Simulation summary

As2Ba4Se (I-42d)
functional: r2SCAN+rVV10
calculated Eg: 1.46 eV

AuBi2La (P4/nmm)
functional: optB86b-vdW
enthalpy of formation: -0.68 eV per atom

BN (boron nitride) (F-43m), temperature: 300
functional: r2SCAN
lattice contribution to the c-axis thermal conductivity at 300 K from Boltzmann transport theory at the r2SCAN level: 849.73 W m⁻¹ K⁻¹
increase in κL from natural abundance to isotopically pure at 300 K in r2SCAN: 121.2 %
measured: thermal conductivity 7.4 W/(cm K) (zincblende)

MgN16Sc6Ti8Zn (P222)
functional: r2SCAN
minimum plasma frequency over polarization directions: 4.01 eV
principal plasma energy ratio ħω_p,mid/ħω_p,max: 0.96
solar absorption efficiency of a flat surface: 54 %
T_vis (daylight, 10 nm thick film): 63 %
quasi-static Q_LSPR (−ε1/ε2) at 633 nm: 0.00
reflectivity R(λ = 633 nm): 13 %

CoGeNaO4 (Pmmn), temperature: 300
functional: Boltzmann equation in PET-MAD, on a structure that the potential relaxed and DFT didn't
mean phonon thermal conductivity κph at 300 K from the Peierls-Boltzmann equation with a learned interatomic potential: 12.57 W m⁻¹ K⁻¹
lattice thermal conductivity along the most conductive direction at 300 K from the Boltzmann transport equation with a machine-learned potential: 17.92 W m⁻¹ K⁻¹
phonon thermal conductivity κph in the direction where it is lowest, from the Boltzmann equation with an ML potential at 300 K: 3.32 W m⁻¹ K⁻¹
lattice thermal conductivity anisotropy ratio κ_max/κ_min at 300 K (BTE, machine-learned potential): 5.40
average isotopically pure lattice thermal conductivity at 300 K (BTE, machine-learning potential): 12.81 W m⁻¹ K⁻¹
MLIP-predicted mean relative line width of the phonon modes at 300 K from the Peierls-Boltzmann equation: 1.12 %

CrLi2O3 (Fddd)
functional: r2SCAN+U
D_calc: 3.88 g/cc

MgPt5Si (P4/mmm)
functional: r2SCAN
average volume per atom: 15.4 Å³ per atom

Al4Be16Rh3Ru (Pm)
functional: r2SCAN
enthalpy of formation: -0.55 eV per atom